Computed values

| Compound | Space group | System | Theory | Remark | Result |
|---|---|---|---|---|---|
| Mn substitutional at the Mo site of freestanding single-layer 2H-MoTe2 | - | - | dielectric-dependent range-separated hybrid r2SCAN | the defect holds the carrier little better than the perfect sheet does; such values missed their lab check | transition level above valence band (-1/-2) 1.95 eV; transition level below conduction band (-1/-2) -0.05 eV; transition level relative to the vacuum level (-1/-2) -3.45 eV |
| 4H-SiC | P63mc | F on C's site next to P on Si's site, in its lowest form at each charge | hybrid DFT (HSE06) | not checked against measurements | transition level above valence band (+1/0) 2.46 eV; pressure coefficient of the transition level's height above the valence band (+1/0) -1 meV/GPa; pressure coefficient of the transition level's depth below the conduction band (+1/0) 3 meV/GPa |
| monoclinic hafnium(IV) oxide | #14 | H–Sr complex (H_i–Sr_Hf), net spin 1 μB at charge +2 and 0 μB at charge +1, in a metastable form at charge +1 | HISS | the host itself traps this carrier about as well; this method missed its lab check | transition level above valence band (+2/+1) 0.88 eV; transition level below conduction band (+2/+1) 5.70 eV |
| wurtzite indium mononitride | #186 | As interstitial | DD-RSH-CAM + a hydrogenic model with r2SCAN's band mass | an unsure finite-size correction; a lower state may be missing; this method missed its lab check | transition level above valence band (+3/+2) 0.63 eV; transition level below conduction band (+3/+2) 0.05 eV; transition level above valence band (+2/+1) 0.66 eV; transition level below conduction band (+2/+1) 0.02 eV; transition level above valence band (+1/0) 0.68 eV; transition level below conduction band (+1/0) 0.00 eV |
| alpha-quartz SiO2 | P3221 | vacancy of O, net spin 0 μB at charge 0 and 1 μB at charge -1 | hybrid DFT (HSE06) | the same atoms are lower as another defect | transition level above valence band (0/-1) 7.75 eV; transition level below conduction band (0/-1) 0.08 eV |
| zinc-blende ZnSe | - | F interstitial | hybrid DFT (HSE06) | a lower state may be missing; the host's gap may be too narrow; this method missed its lab check | transition level above valence band (+1/-1) 0.38 eV; transition level below conduction band (+1/-1) 2.04 eV |
| diamond-cubic germanium | - | Mg interstitial | DD-RSH-CAM | an unsure finite-size correction; a lower state may be missing; spin-orbit coupling matters here, and is left out; a less sure level; may be too deep; this method missed its lab check | transition level above valence band (+2/+1) 0.56 eV; transition level below conduction band (+2/+1) 0.15 eV |
| hafnium zirconate | #7 | Mn substitutional on Hf, an ordered alloy, in its lowest form at each charge | DD-r2SCAN | not checked against measurements | transition level above valence band (-1/-2) 3.07 eV; pressure coefficient of the transition level's height above the valence band (-1/-2) 41 meV/GPa; pressure coefficient of the transition level's depth below the conduction band (-1/-2) -27 meV/GPa |